Simulation summary

Crystal; Space group; System; Method; Remark; Result
Al8Mo3; C2/m; 0.2 at.% excess Al, cell with β = 101°; r2SCAN + transition-state theory with r2SCAN vibrations; "this method missed its lab check on diffusion in compounds; a lower path may exist"; "activation energy for net-transport (non-tracer) diffusion of Al along the c axis at 300 °C 3.87 eV; log10 D_Al (cm²/s) at 100 °C, ∥ c, net transport, not tracer -53.2; log10 D_Al (cm²/s) at 300 °C, ∥ c, net transport, not tracer -34.9; log10 D_Al (cm²/s) at 400 °C, ∥ c, net transport, not tracer -29.9; pre-exponential factor of the net-transport (non-tracer) diffusion coefficient of Al along the c axis 0.1 cm²/s; Va of D_Al parallel to the c-axis (net-transport diffusivity, not tracer) 0.80 atomic volumes"
orthorhombic Ni₅Al₃; Cmmm; 0.2 at.% excess Ni, with the a axis shorter than b; PBEsol + transition-state theory with r2SCAN vibrations; "the same calculation in r2SCAN missed its lab check on diffusion in compounds; a lower path may exist"; "-d ln D/d(1/kBT) at 300 °C, D being the net-transport (not tracer) diffusivity of Al along b 3.38 eV; log₁₀ of the b-axis Al diffusivity for net mass transport (not the tracer diffusivity) in cm²/s at 100 °C -46.8; log₁₀ of the b-axis Al diffusivity for net mass transport (not the tracer diffusivity) in cm²/s at 300 °C -30.9; log₁₀ of the b-axis Al diffusivity for net mass transport (not the tracer diffusivity) in cm²/s at 400 °C -26.5"
orthorhombic Al₃Ni; Pnma; 0.2 at.% excess Al; RPBE + transition-state theory with r2SCAN vibrations; "the same calculation in r2SCAN missed its lab check on diffusion in compounds; leaves out a mechanism that could be faster; a lower path may exist"; "Ea of the net-transport (non-tracer) diffusivity of Al along a at 300 °C 2.20 eV; log10 of the mass-transport (non-tracer) diffusion coefficient of Al along the a axis in cm²/s at 100 °C -29.8; log10 of the mass-transport (non-tracer) diffusion coefficient of Al along the a axis in cm²/s at 300 °C -19.4; log10 of the mass-transport (non-tracer) diffusion coefficient of Al along the a axis in cm²/s at 400 °C -16.6"
orthorhombic HfAl; Cmcm; 0.2 at.% excess Al; r2SCAN + transition-state theory with r2SCAN vibrations; "this method missed its lab check on diffusion in compounds; a lower path may exist"; "-d ln D/d(1/kBT) at 300 °C, D being the net-transport (not tracer) diffusivity of Al along b 4.22 eV; log₁₀ of the b-axis Al diffusivity for net mass transport (not the tracer diffusivity) in cm²/s at 100 °C -58.1; log₁₀ of the b-axis Al diffusivity for net mass transport (not the tracer diffusivity) in cm²/s at 300 °C -38.2; log₁₀ of the b-axis Al diffusivity for net mass transport (not the tracer diffusivity) in cm²/s at 400 °C -32.7; Arrhenius prefactor for net Al transport diffusivity (not tracer diffusivity) along b 0.09 cm²/s; b-axis diffusion activation volume of Al for net transport, not tracer diffusion 0.37 atomic volumes"
cubic Al₂La; Fd-3m; 0.2 at.% excess Al; r2SCAN + transition-state theory with r2SCAN vibrations; "this method missed its lab check on diffusion in compounds; a lower path may exist"; "diffusion activation energy Q of Al for net transport, not tracer diffusion, at 300 °C 1.71 eV; base-10 logarithm of the net-transport diffusion coefficient of aluminum, as distinct from its tracer value, in cm²/s at 100 °C -29.9; base-10 logarithm of the net-transport diffusion coefficient of aluminum, as distinct from its tracer value, in cm²/s at 300 °C -21.8; base-10 logarithm of the net-transport diffusion coefficient of aluminum, as distinct from its tracer value, in cm²/s at 400 °C -19.5; pre-exponential factor of the net-transport (not tracer) diffusion coefficient of Al 2e-07 cm²/s; activation volume ΔV* of the net-transport diffusion coefficient of Al (not the tracer coefficient) 0.86 atomic volumes"
monoclinic CuAl; C2/m; 0.2 at.% excess Cu, cell with β = 125°; PBEsol + transition-state theory with r2SCAN vibrations; "the same calculation in r2SCAN missed its lab check on diffusion in compounds; leaves out a mechanism that could be faster; a lower path may exist"; "Ea of the net-transport (non-tracer) diffusivity of Al along a at 300 °C 1.70 eV; log10 of the mass-transport (non-tracer) diffusion coefficient of Al along the a axis in cm²/s at 100 °C -25.0; log10 of the mass-transport (non-tracer) diffusion coefficient of Al along the a axis in cm²/s at 300 °C -16.9; log10 of the mass-transport (non-tracer) diffusion coefficient of Al along the a axis in cm²/s at 400 °C -14.7"
monoclinic AuAl; P2₁/m; 0.2 at.% excess Au, cell with β = 92°; r2SCAN + transition-state theory with r2SCAN vibrations; "this method missed its lab check on diffusion in compounds; a lower path may exist"; "Arrhenius activation energy at 300 °C of the net-transport (not tracer) diffusivity of Al (across (100)) 1.13 eV; log10 of the net-transport (not tracer) diffusivity of Al in cm²/s at 100 °C (across (100)) -17.5; log10 of the net-transport (not tracer) diffusivity of Al in cm²/s at 300 °C (across (100)) -12.2; log10 of the net-transport (not tracer) diffusivity of Al in cm²/s at 400 °C (across (100)) -10.7; frequency factor D0 for net diffusive transport of aluminum along the normal to (100) (non-tracer) 0.006 cm²/s; activation volume of the net-transport (not tracer) diffusivity of Al (across (100)) 0.80 atomic volumes"